DFT results

AlVO4 (C2/m), interstitial Cu by r²SCAN (remark: may include the filling of a band) => binding energy for single-Cu insertion -1.45 eV